Calculated properties

Within PET-OMat-S (machine-learned potential), tetragonal La2Rh4FeBi3 (P-4m2, #115) (remark: not the ground state) is found to have a Voigt–Reuss–Hill shear modulus of 25.99 GPa, a VRH-averaged elastic modulus E of 71.88 GPa, an elastic stiffness coefficient c11 of 134.5 GPa, an elastic stiffness coefficient c12 of 70.69 GPa, an elastic stiffness coefficient c13 of 94.75 GPa and an elastic stiffness coefficient c33 of 138.9 GPa.